Relaxed structures from a DFT study of S on C's site near the interface of SiO2 on the polar faces of 4H-SiC

They can include metastable forms and reference structures, such as a clean host or a free molecule. Learned potentials proposed many of the starting structures, and made any amorphous part.

A periodic cell (C90H8O63SSi120, charge +2), relaxed in HSE06:
282
Lattice="11.0972 0 0 -0.4268 11.089 0 -0.8096 0.6209 25.9901" pbc="T T T"
C 4.06 4.638 0.508
C 3.17 7.627 0.633
C 7.963 1.048 0.737
C 4.931 1.639 0.657
C 0.97 5.303 0.726
C 6.157 6.867 0.708
C 8.275 9.032 0.712
C 10.851 0.115 0.776
C 1.887 2.384 0.767
C 10.013 3.054 0.799
C 7.032 3.893 0.783
C 9.185 6.069 0.81
C 0.184 8.292 0.811
C 5.304 9.82 0.789
C 2.318 10.563 0.766
Si 3.627 2.903 1.233
Si 2.752 5.855 1.167
Si 6.596 2.178 1.35
Si 5.736 5.133 1.29
Si 7.854 7.323 1.349
Si 4.876 8.089 1.33
Si 1.896 8.821 1.342
Si 7.035 10.329 1.269
Si 1.46 0.664 1.381
Si 0.606 3.582 1.385
Si 8.737 4.322 1.39
Si -0.225 6.587 1.435
Si 9.982 9.501 1.378
Si 4.033 11.046 1.361
Si 9.634 1.367 1.5
C 2.751 5.846 3.124
C 6.595 2.154 3.24
C 3.621 2.902 3.165
C 5.729 5.115 3.196
C 7.877 7.322 3.236
C 4.878 8.075 3.219
C 1.906 8.808 3.235
C 7.035 10.316 3.193
C 4.036 11.04 3.244
C 1.47 0.671 3.265
C 9.603 1.391 3.337
C 0.62 3.613 3.266
C 8.736 4.361 3.266
C -0.221 6.575 3.292
C 10.001 9.524 3.263
Si 3.186 1.183 3.846
Si 5.31 3.391 3.832
Si 2.342 4.13 3.81
Si 7.438 5.598 3.845
Si 4.448 6.343 3.811
Si 1.498 7.074 3.84
Si 6.593 8.575 3.823
Si 6.172 0.432 3.851
Si 0.211 1.899 3.911
Si 8.3 2.637 3.88
Si 10.446 4.847 3.883
Si 9.582 7.806 3.88
Si 3.608 9.31 3.854
Si 0.619 10.029 3.87
Si 8.727 10.753 3.889
C 5.314 3.385 5.739
C 2.344 4.131 5.729
C 7.443 5.6 5.744
C 4.454 6.345 5.723
C 1.495 7.076 5.742
C 6.592 8.569 5.73
C 6.172 0.42 5.752
C 3.186 1.177 5.758
C 0.202 1.902 5.791
C 8.3 2.637 5.766
C 10.444 4.853 5.768
C 9.586 7.811 5.769
C 3.609 9.307 5.758
C 0.623 10.033 5.772
C 8.727 10.758 5.776
Si 5.731 5.116 6.343
Si 7.866 7.331 6.346
Si 4.887 8.067 6.346
Si 1.481 0.674 6.38
Si 9.581 1.399 6.367
Si 6.59 2.144 6.353
Si 3.613 2.901 6.362
Si 0.641 3.634 6.363
Si 8.73 4.366 6.357
Si 2.764 5.848 6.364
Si -0.214 6.582 6.354
Si 1.908 8.799 6.366
Si 10.012 9.534 6.382
Si 7.02 10.28 6.372
Si 4.039 11.03 6.367
C 6.589 2.135 8.246
C 8.734 4.364 8.246
C 5.729 5.117 8.238
C -0.21 6.587 8.24
C 7.864 7.339 8.232
C 1.476 0.68 8.282
C 9.579 1.397 8.25
C 3.612 2.898 8.273
C 0.647 3.634 8.251
C 2.76 5.848 8.274
C 4.889 8.063 8.254
C 1.907 8.797 8.268
C 10.015 9.541 8.278
C 7.024 10.285 8.276
C 4.037 11.026 8.293
Si 10.042 3.113 8.831
Si 6.998 3.867 8.816
Si 9.165 6.122 8.807
Si 7.879 0.924 8.89
Si 4.891 1.68 8.885
Si 1.909 2.41 8.901
Si 4.036 4.62 8.897
Si 1.054 5.352 8.893
Si 6.169 6.834 8.871
Si 3.191 7.57 8.893
Si 0.199 8.303 8.882
Si 8.304 9.049 8.886
Si 5.328 9.773 8.872
Si 2.311 10.522 8.867
Si -0.665 11.272 8.889
C 10.054 3.1 10.701
C 6.988 3.854 10.676
C 9.162 6.131 10.661
C 7.882 0.928 10.814
C 4.889 1.681 10.843
C 1.909 2.42 10.822
C 4.041 4.619 10.816
C 1.052 5.349 10.813
C 6.168 6.836 10.782
C 3.195 7.572 10.814
C 0.199 8.3 10.784
C 8.302 9.052 10.794
C 5.33 9.773 10.804
C 2.305 10.524 10.782
C -0.665 11.281 10.794
Si 8.738 4.365 11.074
Si 4.027 11.012 11.171
Si 1.462 0.698 11.389
Si 9.59 1.435 11.434
Si 6.627 2.176 11.423
Si 0.599 3.631 11.441
Si 5.776 5.095 11.373
Si 2.76 5.848 11.437
Si -0.261 6.565 11.376
Si 7.886 7.306 11.375
Si 4.898 8.048 11.446
Si 1.897 8.787 11.401
Si 10.024 9.547 11.38
Si 7.042 10.291 11.419
Si 3.592 2.923 11.472
C 8.747 4.357 12.8
C 1.447 0.699 13.264
C 5.831 5.07 13.258
C -0.3 6.531 13.282
C 7.901 7.277 13.277
C 1.859 8.775 13.297
C 10.046 9.556 13.257
C 7.065 10.272 13.326
C 9.568 1.456 13.421
C 6.653 2.213 13.377
C 0.556 3.633 13.405
C 2.779 5.876 13.351
C 4.931 8.02 13.418
S 4.027 10.97 13.449
C 3.581 2.98 13.455
Si 10.192 4.806 13.838
Si 7.647 5.445 13.787
Si 9.596 7.817 13.845
Si 8.386 2.92 13.869
Si 4.567 6.248 13.927
Si 1.379 7.041 13.896
Si 0.624 10.053 13.901
Si 8.786 10.761 13.93
Si 2.961 1.372 14.047
Si 0.177 1.894 14.001
Si 5.364 3.429 13.978
Si 2.217 4.242 14.046
Si 6.681 8.516 13.98
Si 6.48 0.525 14.069
Si 3.476 8.893 14.144
C 8.729 4.422 15.129
H 1.251 7.118 15.348
O 9.545 7.945 15.471
O 0.7 10.227 15.535
O 6.14 0.461 15.62
O 2.88 1.131 15.643
O 5.524 3.617 15.598
O 4.778 6.127 15.551
O 6.998 8.569 15.599
O 8.755 10.502 15.555
O 0.374 1.649 15.654
O 1.959 4.487 15.655
O 3.273 8.806 15.728
Si 8.499 8.996 16.146
H 8.712 4.455 16.214
Si 1.468 0.556 16.273
Si 5.169 4.89 16.546
H 10.39 1.854 17.131
Si 2.362 5.075 17.127
Si 6.233 0.743 17.222
O 2.386 6.691 17.158
Si 3.026 8.169 17.24
O 7.465 1.758 17.371
O 3.849 4.518 17.389
O 4.881 1.461 17.745
O 6.242 5.27 17.673
O 8.751 8.938 17.706
O 4.5 8.144 17.862
O 6.023 10.371 17.878
O 1.203 11.475 17.85
O 10.025 1.556 17.97
O 2.032 9.074 18.115
O 1.47 4.495 18.329
Si 8.619 2.164 18.435
O 8.714 3.786 18.513
O 8.948 6.481 18.727
Si 5.555 9.04 18.691
Si 8.386 7.983 18.963
O 6.773 8.054 19.048
Si 1.45 10.312 18.995
Si 4.544 2.201 19.165
O 2.983 2.572 19.302
Si 5.874 5.023 19.281
O 5.473 3.47 19.419
Si 8.702 5.072 19.506
Si 1.866 3.665 19.687
H 4.819 5.916 19.749
O 0.035 10.034 19.688
O 8.179 1.46 19.813
O 4.844 9.529 20.032
O 7.223 5.217 20.145
O 0.52 2.962 20.233
O 2.503 10.653 20.186
O 4.976 1.129 20.275
O 9.025 8.607 20.286
O 9.801 4.842 20.651
Si 4.051 10.752 20.707
O 2.421 4.65 20.869
Si 10.069 9.694 20.86
Si 8.665 1.169 21.324
Si -0.515 3.59 21.328
O 9.234 10.982 21.353
O 9.521 2.472 21.769
O 1.054 6.698 21.759
O -0.242 9.011 22.091
O 7.333 0.941 22.226
Si 1.656 5.251 22.18
O 4.508 10.685 22.251
O 0.42 4.22 22.506
Si 0.199 7.627 22.773
Si 5.618 11.532 23.095
O 9.975 6.784 23.218
O 2.546 5.51 23.501
O 5.222 1.577 23.857
O 8.831 4.462 24.123
O 1.152 7.912 24.053
O 4.111 3.704 24.236
O 9.761 2.034 24.34
O 5.083 5.996 24.324
O 3.938 8.188 24.282
O 6.68 8.25 24.297
O 2.379 10.118 24.344
O 6.163 10.655 24.32
O -0.002 11.248 24.348
O 2.622 1.586 24.38
O 8.71 10.381 24.355
Si 9.591 5.875 24.489
Si 3.684 5.181 24.609
Si 4.071 2.211 24.763
Si 5.321 7.519 24.828
Si 2.443 8.565 24.772
Si 7.318 9.674 24.848
Si 1.498 11.324 24.912
Si 9.633 11.63 24.903
Si 8.797 3.123 25.064
O -0.098 5.665 25.308
O 7.449 2.144 25.354
O 8.557 6.766 25.37
H 0.995 3.013 25.663
H 6.254 4.501 25.679
H -0.646 8.869 25.706
H 4.463 10.451 25.686

A periodic cell (C90H8O63SSi120, charge +1, net moment 1 μB), relaxed in HSE06:
282
Lattice="11.0972 0 0 -0.4268 11.089 0 -0.8096 0.6209 25.9901" pbc="T T T"
C 4.059 4.638 0.506
C 3.169 7.628 0.631
C 7.964 1.049 0.734
C 4.932 1.638 0.654
C 0.969 5.303 0.724
C 6.156 6.866 0.705
C 8.275 9.032 0.71
C 10.851 0.115 0.775
C 1.887 2.384 0.765
C 10.014 3.055 0.797
C 7.033 3.893 0.781
C 9.184 6.07 0.81
C 0.184 8.293 0.808
C 5.305 9.82 0.787
C 2.318 10.563 0.765
Si 3.627 2.902 1.234
Si 2.752 5.855 1.168
Si 5.736 5.133 1.29
Si 7.854 7.323 1.35
Si 4.877 8.089 1.331
Si 1.896 8.822 1.344
Si 7.035 10.329 1.27
Si 1.46 0.665 1.382
Si 6.597 2.179 1.35
Si 0.607 3.582 1.386
Si 8.737 4.322 1.392
Si -0.225 6.587 1.436
Si 9.983 9.502 1.379
Si 4.034 11.046 1.362
Si 9.634 1.367 1.5
C 2.753 5.846 3.122
C 6.597 2.155 3.237
C 3.623 2.902 3.162
C 5.73 5.115 3.193
C 7.878 7.322 3.233
C 4.88 8.075 3.216
C 1.908 8.808 3.232
C 7.037 10.316 3.191
C 4.037 11.04 3.242
C 1.471 0.672 3.262
C 9.604 1.391 3.334
C 0.622 3.613 3.263
C 8.737 4.361 3.264
C -0.219 6.575 3.289
C 10.002 9.524 3.26
Si 3.188 1.183 3.848
Si 5.312 3.392 3.834
Si 2.344 4.13 3.812
Si 7.439 5.599 3.847
Si 4.45 6.344 3.814
Si 1.5 7.075 3.842
Si 6.595 8.575 3.827
Si 6.174 0.432 3.853
Si 0.213 1.9 3.914
Si 8.301 2.637 3.883
Si 10.448 4.848 3.885
Si 9.584 7.807 3.882
Si 3.61 9.31 3.856
Si 0.621 10.029 3.873
Si 8.729 10.754 3.892
C 6.175 0.421 5.749
C 5.318 3.386 5.737
C 2.348 4.131 5.725
C 7.446 5.601 5.74
C 4.458 6.347 5.72
C 1.498 7.076 5.739
C 6.595 8.57 5.729
C 3.189 1.178 5.754
C 0.205 1.902 5.789
C 8.303 2.637 5.764
C 10.448 4.854 5.764
C 9.589 7.811 5.766
C 3.612 9.307 5.754
C 0.626 10.033 5.769
C 8.73 10.758 5.773
Si 5.734 5.117 6.347
Si 1.485 0.674 6.384
Si 9.584 1.4 6.372
Si 6.593 2.144 6.359
Si 3.617 2.9 6.367
Si 0.645 3.634 6.365
Si 8.732 4.367 6.358
Si 2.768 5.849 6.368
Si -0.211 6.582 6.357
Si 7.869 7.332 6.351
Si 4.89 8.069 6.353
Si 1.912 8.8 6.371
Si 10.015 9.534 6.386
Si 7.023 10.282 6.38
Si 4.042 11.03 6.372
C 9.583 1.397 8.248
C 6.592 2.136 8.245
C 0.652 3.635 8.246
C 8.739 4.366 8.238
C 5.734 5.119 8.235
C -0.205 6.587 8.237
C 7.868 7.341 8.231
C 1.483 0.679 8.277
C 3.617 2.897 8.27
C 2.766 5.849 8.271
C 4.894 8.066 8.253
C 1.913 8.798 8.266
C 10.02 9.54 8.273
C 7.027 10.286 8.275
C 4.042 11.026 8.283
Si 10.046 3.115 8.831
Si 7.003 3.868 8.82
Si 9.169 6.122 8.811
Si 7.882 0.925 8.901
Si 4.893 1.674 8.895
Si 1.915 2.41 8.904
Si 4.042 4.619 8.9
Si 1.059 5.353 8.895
Si 6.174 6.836 8.876
Si 3.197 7.571 8.898
Si 0.203 8.305 8.886
Si 8.308 9.052 8.894
Si 5.33 9.779 8.885
Si 2.322 10.524 8.875
Si -0.659 11.271 8.891
C 10.06 3.104 10.69
C 6.994 3.857 10.671
C 9.168 6.13 10.66
C 7.886 0.931 10.816
C 4.889 1.675 10.836
C 1.914 2.419 10.816
C 4.048 4.619 10.813
C 1.06 5.349 10.807
C 6.175 6.838 10.78
C 3.204 7.573 10.812
C 0.205 8.3 10.781
C 8.308 9.056 10.793
C 5.332 9.779 10.806
C 2.315 10.524 10.779
C -0.657 11.278 10.784
Si 8.743 4.363 11.082
Si 4.031 11.011 11.236
Si 1.47 0.693 11.389
Si 9.604 1.437 11.43
Si 6.622 2.178 11.434
Si 0.604 3.631 11.44
Si 5.785 5.097 11.377
Si 2.769 5.848 11.438
Si -0.253 6.564 11.378
Si 7.894 7.309 11.38
Si 1.904 8.79 11.403
Si 10.028 9.549 11.389
Si 7.043 10.295 11.444
Si 3.601 2.919 11.475
Si 4.908 8.055 11.453
C 8.759 4.351 12.806
C 1.462 0.695 13.258
C 6.65 2.248 13.348
C 5.835 5.082 13.26
C 2.789 5.874 13.347
C -0.285 6.529 13.278
C 7.912 7.275 13.277
C 1.871 8.773 13.291
C 10.057 9.557 13.262
C 7.084 10.263 13.329
C 9.602 1.462 13.377
C 3.584 2.974 13.448
C 0.569 3.636 13.397
C 4.939 8.029 13.418
S 4.098 10.99 13.467
Si 10.201 4.801 13.834
Si 7.659 5.439 13.786
Si 9.609 7.815 13.84
Si 8.387 2.892 13.878
Si 4.573 6.262 13.924
Si 1.395 7.045 13.888
Si 0.636 10.05 13.89
Si 8.786 10.781 13.946
Si 3 1.337 14.029
Si 0.194 1.891 13.975
Si 5.369 3.429 13.958
Si 2.23 4.234 14.034
Si 6.695 8.531 13.971
Si 3.497 8.951 14.122
Si 6.793 0.643 14.257
C 8.743 4.415 15.129
H 1.265 7.118 15.339
O 9.56 7.911 15.472
O 0.719 10.222 15.527
O 5.972 0.45 15.648
O 2.88 1.14 15.634
O 0.364 1.64 15.637
O 5.512 3.613 15.588
O 1.966 4.488 15.647
O 4.772 6.128 15.554
O 7.016 8.568 15.598
O 8.82 10.472 15.57
O 3.285 8.818 15.714
Si 8.523 8.974 16.139
H 8.729 4.456 16.214
Si 1.471 0.561 16.252
Si 5.161 4.882 16.533
H 10.313 1.778 17.061
Si 2.362 5.082 17.114
Si 6.167 0.739 17.229
O 2.39 6.697 17.154
Si 3.03 8.179 17.212
O 7.392 1.767 17.383
O 3.845 4.518 17.392
O 6.23 5.253 17.673
O 8.754 8.914 17.706
O 4.825 1.44 17.8
O 1.19 11.48 17.838
O 9.972 1.541 17.93
O 4.494 8.148 17.863
O 6.014 10.38 17.903
O 2.034 9.078 18.1
O 1.464 4.511 18.322
Si 8.576 2.152 18.415
O 8.686 3.772 18.531
O 8.923 6.466 18.735
Si 5.545 9.044 18.694
Si 8.375 7.974 18.962
Si 1.445 10.314 18.972
O 6.764 8.06 19.063
Si 4.507 2.201 19.201
O 2.946 2.569 19.326
Si 5.841 5.023 19.275
O 5.432 3.475 19.446
Si 8.665 5.062 19.513
Si 1.838 3.677 19.678
H 4.792 5.928 19.732
O 0.033 10.029 19.675
O 8.166 1.446 19.806
O 4.832 9.533 20.039
O 0.483 2.985 20.219
O 7.186 5.215 20.15
O 2.49 10.65 20.178
O 4.939 1.146 20.332
O 9.026 8.593 20.285
O 9.755 4.843 20.673
Si 4.032 10.749 20.715
Si 10.067 9.688 20.845
O 2.397 4.651 20.87
Si 8.654 1.157 21.312
Si -0.546 3.593 21.327
O 9.229 10.974 21.344
O 9.506 2.46 21.769
O 1.043 6.696 21.764
O -0.243 9.014 22.085
O 7.325 0.921 22.219
Si 1.637 5.245 22.182
O 4.494 10.663 22.261
O 0.397 4.219 22.506
Si 0.193 7.633 22.772
Si 5.608 11.52 23.089
O 9.968 6.793 23.222
O 2.532 5.498 23.505
O 5.217 1.572 23.85
O 8.829 4.463 24.122
O 1.149 7.917 24.051
O 4.114 3.704 24.235
O 9.762 2.037 24.34
O 5.074 5.998 24.318
O 3.934 8.19 24.28
O 6.677 8.251 24.294
O 2.377 10.119 24.344
O 6.158 10.654 24.321
O -0.003 11.248 24.348
O 2.621 1.588 24.379
O 8.706 10.384 24.353
Si 9.588 5.877 24.488
Si 3.678 5.179 24.608
Si 4.072 2.21 24.761
Si 5.317 7.519 24.827
Si 2.44 8.567 24.773
Si 7.315 9.675 24.847
Si 1.496 11.325 24.913
Si 9.631 11.632 24.903
Si 8.797 3.125 25.064
O -0.1 5.669 25.305
O 7.448 2.146 25.351
O 8.552 6.765 25.37
H 0.996 3.013 25.661
H 6.255 4.502 25.676
H -0.645 8.869 25.704
H 4.464 10.451 25.685

A periodic cell (C90H8O63SSi120), relaxed in HSE06:
282
Lattice="11.0972 0 0 -0.4268 11.089 0 -0.8096 0.6209 25.9901" pbc="T T T"
C 4.059 4.635 0.503
C 3.17 7.626 0.63
C 7.965 1.047 0.731
C 4.933 1.635 0.651
C 0.97 5.301 0.723
C 6.156 6.864 0.702
C 8.275 9.029 0.707
C 10.852 0.112 0.773
C 1.887 2.382 0.762
C 10.014 3.053 0.795
C 7.033 3.891 0.777
C 9.184 6.067 0.808
C 0.184 8.29 0.805
C 5.305 9.818 0.784
C 2.318 10.561 0.763
Si 3.627 2.899 1.234
Si 2.752 5.853 1.17
Si 6.598 2.176 1.349
Si 5.737 5.13 1.291
Si 4.878 8.087 1.332
Si 1.896 8.819 1.345
Si 7.035 10.327 1.271
Si 1.461 0.662 1.383
Si 0.608 3.58 1.386
Si 8.737 4.32 1.392
Si -0.225 6.585 1.436
Si 7.854 7.321 1.351
Si 9.983 9.499 1.38
Si 4.035 11.044 1.363
Si 9.634 1.365 1.5
C 2.754 5.844 3.119
C 6.597 2.152 3.233
C 3.624 2.9 3.158
C 5.73 5.113 3.189
C 7.878 7.32 3.23
C 4.881 8.073 3.213
C 1.908 8.806 3.229
C 7.038 10.314 3.188
C 4.038 11.037 3.239
C 1.472 0.669 3.259
C 9.605 1.389 3.331
C 0.622 3.61 3.26
C 8.738 4.359 3.261
C -0.218 6.573 3.286
C 10.003 9.521 3.258
Si 3.189 1.181 3.849
Si 5.314 3.389 3.835
Si 2.345 4.128 3.813
Si 7.44 5.597 3.849
Si 4.451 6.342 3.816
Si 1.5 7.072 3.844
Si 6.596 8.573 3.83
Si 6.175 0.43 3.855
Si 0.214 1.897 3.914
Si 8.302 2.634 3.884
Si 10.448 4.845 3.885
Si 9.584 7.804 3.884
Si 3.611 9.307 3.858
Si 0.622 10.026 3.874
Si 8.73 10.751 3.894
C 6.177 0.419 5.745
C 3.192 1.175 5.749
C 5.319 3.384 5.732
C 2.349 4.13 5.72
C 7.447 5.6 5.737
C 4.459 6.346 5.717
C 1.498 7.073 5.737
C 6.597 8.568 5.727
C 3.614 9.304 5.75
C 0.207 1.9 5.784
C 8.304 2.635 5.76
C 10.449 4.852 5.759
C 9.59 7.808 5.763
C 0.627 10.03 5.765
C 8.731 10.756 5.771
Si 1.487 0.672 6.386
Si 9.585 1.398 6.376
Si 6.594 2.142 6.364
Si 3.618 2.899 6.369
Si 0.647 3.632 6.367
Si 8.733 4.365 6.359
Si 5.736 5.115 6.35
Si 2.769 5.846 6.371
Si -0.211 6.579 6.362
Si 7.871 7.33 6.358
Si 4.892 8.068 6.358
Si 1.913 8.797 6.374
Si 10.016 9.531 6.389
Si 7.024 10.28 6.385
Si 4.044 11.027 6.374
C 9.585 1.396 8.244
C 6.592 2.134 8.241
C 0.654 3.634 8.239
C 8.739 4.365 8.228
C 5.735 5.119 8.23
C -0.206 6.583 8.236
C 7.871 7.339 8.233
C 1.486 0.676 8.27
C 3.618 2.896 8.263
C 2.769 5.847 8.267
C 4.897 8.066 8.253
C 1.914 8.795 8.262
C 10.02 9.536 8.269
C 7.029 10.285 8.273
C 4.044 11.021 8.274
Si 10.046 3.117 8.831
Si 7.006 3.868 8.823
Si 9.168 6.115 8.822
Si 7.883 0.924 8.909
Si 4.891 1.668 8.897
Si 1.916 2.408 8.904
Si 4.045 4.616 8.903
Si 1.062 5.35 8.898
Si 6.176 6.836 8.883
Si 3.2 7.569 8.902
Si 0.204 8.301 8.889
Si 8.307 9.053 8.906
Si 5.334 9.781 8.897
Si 2.327 10.521 8.878
Si -0.656 11.266 8.889
C 10.064 3.109 10.68
C 6.995 3.859 10.664
C 9.166 6.12 10.669
C 7.89 0.937 10.81
C 4.882 1.667 10.817
C 1.914 2.416 10.809
C 4.052 4.616 10.809
C 1.065 5.347 10.802
C 6.178 6.839 10.781
C 3.21 7.572 10.81
C 0.206 8.293 10.777
C 8.306 9.06 10.801
C 5.338 9.784 10.812
C 2.319 10.518 10.772
C -0.651 11.27 10.769
Si 8.74 4.35 11.113
Si 4.031 11.008 11.264
Si 1.473 0.687 11.385
Si 9.617 1.439 11.422
Si 6.613 2.178 11.436
Si 0.604 3.628 11.44
Si 5.791 5.095 11.382
Si 2.775 5.846 11.438
Si -0.253 6.556 11.382
Si 7.896 7.31 11.393
Si 1.906 8.786 11.401
Si 10.031 9.546 11.392
Si 3.604 2.913 11.472
Si 4.917 8.06 11.46
Si 7.048 10.315 11.483
C 8.753 4.304 12.834
C 1.477 0.687 13.249
C 9.648 1.457 13.318
C 6.614 2.259 13.296
C 5.834 5.091 13.261
C 2.797 5.874 13.343
C -0.282 6.514 13.274
C 7.914 7.275 13.284
C 1.875 8.763 13.285
C 10.07 9.547 13.259
C 3.581 2.972 13.437
C 0.578 3.636 13.391
C 4.95 8.04 13.42
C 7.099 10.31 13.364
S 4.125 10.993 13.473
Si 10.193 4.778 13.839
Si 7.667 5.419 13.794
Si 9.617 7.804 13.835
Si 0.205 1.886 13.946
Si 5.373 3.423 13.93
Si 4.583 6.273 13.921
Si 1.397 7.039 13.879
Si 0.645 10.044 13.879
Si 8.809 10.797 13.95
Si 3.02 1.32 14.014
Si 8.369 2.801 13.96
Si 2.237 4.229 14.022
Si 6.713 8.572 13.977
Si 3.504 8.976 14.104
Si 7.014 0.814 14.426
C 8.757 4.423 15.152
H 1.268 7.116 15.331
O 9.58 7.885 15.471
O 0.738 10.217 15.518
O 5.939 0.503 15.65
O 2.877 1.149 15.625
O 0.355 1.632 15.617
O 5.499 3.607 15.572
O 1.975 4.486 15.64
O 4.769 6.13 15.555
O 7.043 8.58 15.608
O 8.898 10.451 15.575
O 3.29 8.825 15.702
Si 8.559 8.966 16.131
Si 1.468 0.565 16.23
H 8.755 4.5 16.236
Si 5.159 4.872 16.516
H 10.221 1.718 16.988
Si 2.367 5.086 17.099
Si 6.115 0.762 17.228
O 2.395 6.701 17.151
Si 3.03 8.185 17.191
O 3.846 4.518 17.393
O 7.301 1.819 17.458
O 6.227 5.234 17.666
O 8.782 8.906 17.705
O 4.758 1.426 17.82
O 1.178 11.483 17.824
O 9.914 1.529 17.883
O 4.488 8.157 17.862
O 5.992 10.402 17.899
O 2.031 9.079 18.089
O 1.463 4.526 18.314
Si 8.547 2.157 18.419
O 8.693 3.772 18.57
Si 5.54 9.061 18.681
O 8.911 6.469 18.761
Si 8.373 7.985 18.959
Si 1.443 10.319 18.951
O 6.764 8.082 19.053
Si 4.472 2.204 19.212
O 2.909 2.565 19.349
Si 5.816 5.023 19.259
O 5.391 3.483 19.459
Si 8.64 5.068 19.535
Si 1.814 3.692 19.67
H 4.774 5.944 19.704
O 0.036 10.032 19.674
O 8.182 1.438 19.818
O 4.836 9.543 20.037
O 0.447 3.02 20.209
O 7.152 5.217 20.151
O 2.487 10.651 20.165
O 9.019 8.608 20.288
O 4.92 1.162 20.354
O 9.713 4.865 20.718
Si 4.027 10.753 20.709
Si 10.07 9.694 20.841
O 2.383 4.656 20.87
Si 8.661 1.156 21.321
Si -0.569 3.611 21.336
O 9.246 10.981 21.362
O 9.5 2.465 21.787
O 1.04 6.698 21.767
O -0.241 9.016 22.083
O 7.328 0.914 22.225
Si 1.631 5.246 22.183
O 4.489 10.658 22.259
O 0.389 4.224 22.513
Si 0.19 7.636 22.772
Si 5.604 11.515 23.084
O 9.965 6.798 23.224
O 2.529 5.496 23.504
O 5.217 1.569 23.848
O 8.831 4.461 24.12
O 1.147 7.917 24.051
O 4.111 3.701 24.231
O 9.767 2.035 24.344
O 5.072 5.996 24.314
O 3.933 8.187 24.278
O 6.676 8.249 24.291
O 2.377 10.117 24.343
O 6.153 10.649 24.319
O -0.004 11.244 24.347
O 2.62 1.585 24.376
O 8.703 10.384 24.352
Si 9.588 5.876 24.487
Si 3.676 5.176 24.607
Si 4.071 2.207 24.759
Si 5.317 7.517 24.826
Si 2.44 8.565 24.773
Si 7.312 9.674 24.846
Si 1.496 11.323 24.913
Si 9.632 11.629 24.904
Si 8.799 3.123 25.064
O 7.45 2.144 25.347
O -0.1 5.669 25.303
O 8.549 6.761 25.367
H 0.996 3.01 25.658
H 6.255 4.5 25.673
H -0.645 8.867 25.701
H 4.464 10.449 25.683
